With transition-state theory on r2SCAN+rVV10, we obtain for the reaction SiH2Cl2(g) → SiHCl2* + H* (dissociative adsorption) at the two atoms of one dimer (bare Si and bare Si) on otherwise Br-covered Si(001)-2×1 (2.36 nm² cell) (remark: this method missed its lab check on barriers) a log10 of the rate coefficient in s⁻¹ for crossing the barrier out of the adsorbed state at 800 °C of 10.6 and a log10 of the rate coefficient in s⁻¹ for crossing the barrier out of the adsorbed state at 1000 °C of 10.9.
With transition-state theory on rev-vdW-DF2//r2SCAN+rVV10, we obtain for the etch step (*O)2Si(CH3)2 + HF(g) + H2O(g) → (*O)2SiF(CH3) + CH4(g) + H2O(g) (HF replacing CH3, with H2O as the proton's relay) on amorphous SiO2 with 4.1 Si-CH3 per nm² (at the Si that starts bonded to O at 1.64, O at 1.65, C at 1.84 and C at 1.85 Å, whose 1.85 Å bond breaks, 1.45 nm² cell) (remark: r2SCAN+rVV10 missed its lab check on barriers; may include the release of crowding strain; one patch of a glass that a learned potential made; one site of one small amorphous model) a common logarithm of the rate coefficient in s⁻¹ for crossing the barrier from the adsorbed state at 25 °C of -21.6, a common logarithm of the rate coefficient in s⁻¹ for crossing the barrier from the adsorbed state at 250 °C of -7.9 and a common logarithm of the rate coefficient in s⁻¹ for crossing the barrier from the adsorbed state at 600 °C of -0.6.
With transition-state theory on r2SCAN+rVV10, we obtain for the etch step (*Si)2(*SiH)GeF + HF(g) + H2O(g) → (*Si)2GeF2 + *SiH2 + H2O(g) (HF breaking the Ge-Si dimer bond, with H2O as the proton's relay) on Si0.5Ge0.5(100) 2×1 with a single H bonded to each dimer atom (Ge site with initial d(Ge–F) = 1.76 Å and d(Ge–Si) = 2.40, 2.41, 2.45 Å, 1.22 nm² supercell) (remark: this method missed its lab check on barriers; one random arrangement of the alloy) a log10 of the unimolecular rate constant in s⁻¹ at 25 °C, adsorbed state to transition state of -12.3, a log10 of the unimolecular rate constant in s⁻¹ at 250 °C, adsorbed state to transition state of -2.0 and a log10 of the unimolecular rate constant in s⁻¹ at 600 °C, adsorbed state to transition state of 3.4.